Crystal  Symmetry  System  Theory  Lowest zone-center optical phonon frequency (negative if imaginary) [cm-1]
monoclinic Nb3TaP4  C2, No. 5  biaxially strained by +1.5% in the (001) plane  PBEsol  138.4